{"compound": "BaRu2O6", "space_group": "Pbam", "system": "(100) surface, 12.0 Å film", "method": "HSE06", "calculated Eg [eV]": 0.00}
{"compound": "CsAuSe3", "space_group": "C2/c", "system": "(001) surface, 10.6 Å film", "method": "LDA", "remark": "doubtful: it includes the strain energy of another functional's geometry", "γ_surf [J/m²]": 0.23}
{"compound": "SrAu2Zn2", "space_group": "P4/nmm", "system": "(100) surface, 6.8 Å film", "method": "r²SCAN", "mean NN distance [Å]": 2.700, "distance between the top and bottom atomic planes of the slab [Å]": 4.903, "shortest interatomic distance [Å]": 2.501}
{"compound": "trigonal InGa2N2As", "space_group": "P3m1", "system": "In-site Pb (Pb_In) (site 2 of 2), site fraction 1/8", "method": "r²SCAN", "calculated energy separation between the highest filled and lowest empty states [eV]": 0.000}
{"compound": "tetragonal LaYBi", "space_group": "P4/nmm", "system": "(100) surface, film 4.6 angstroms in thickness", "method": "r2SCAN+SOC", "remark": "doubtful: it includes the strain energy of another functional's geometry", "γ_surf [J/m²]": 0.89}
{"compound": "IrNi3Si2", "space_group": "Pmc21", "system": "neutral Si vacancy (next to 4 Ir and 5 Ni), 24-atom cell", "method": "GGA-PBEsol", "N(E) within ~0.4 eV of EF [states/eV per atom]": 0.644}
{"compound": "monoclinic In3GaNAs3", "space_group": "Cm", "system": "(010) surface, film 6.0 angstroms in thickness", "method": "HSE06", "EA [eV]": 4.22}
{"compound": "monoclinic MgCu5", "space_group": "C2/m", "system": "(110) surface, film 10.0 angstroms in thickness", "method": "GGA-PBEsol", "WF [eV]": 4.53}
{"compound": "triclinic Li2AgMnCl6", "space_group": "P1", "system": "neutral interstitial Cl (Cl_i), calculated in a cell of 30 atoms", "method": "r2SCAN+rVV10", "net spin magnetisation per cell [μ_B]": 11, "maximum local spin moment [μ_B]": 3.781}
{"compound": "pyrite-type ruthenia", "method": "PBEsol+DMFT", "largest long-lived d-shell local moment in the paramagnetic state [μ_B]": 0.527, "largest instantaneous d-shell magnetic moment [μ_B]": 1.677}
{"compound": "hexagonal SrNb6Sn6", "space_group": "P6/mmm", "system": "neutral missing Nb atom (V_Nb), calculated in a cell of 26 atoms", "method": "r²SCAN", "N(E) within ~0.4 eV of EF [states/eV per atom]": 0.646}
{"compound": "tetragonal YCu2BiO2Se2", "space_group": "P4mm", "method": "r2SCAN+D3(BJ)", "calculated width of the largest electronic gap close to EF [eV]": 0.898, "calculated energy separation between the highest filled and lowest empty states [eV]": 0.898}
{"compound": "orthorhombic RhCo2Ir6", "space_group": "Immm", "method": "MACE-MPA-0 (machine-learned potential)", "incompressibility [GPa]": 344}
{"compound": "triclinic InGa6Sb7", "space_group": "P1", "system": "neutral interstitial Sb (Sb_i), calculated in a cell of 28 atoms", "method": "HSE06", "calculated width of the largest electronic gap close to EF [eV]": 0.469, "calculated energy separation between the highest filled and lowest empty states [eV]": 0.000}
{"compound": "rhombohedral Ni4Zn", "space_group": "R-3m", "system": "(10-11) surface, film 4.3 angstroms in thickness", "method": "PBEsol+SOC", "remark": "doubtful: the cells may differ in a second way, such as a distortion that only some of them made, so their differences needn't come from the stated change", "WF [eV]": 4.83}
{"compound": "orthorhombic TaNb2Si6", "space_group": "C222", "system": "Si-site In (In_Si) (next to 2 Nb, 9 Si and 3 Ta), site fraction 1/24", "method": "HSE06", "N(E) within ~0.4 eV of EF [states/eV per atom]": 0.245}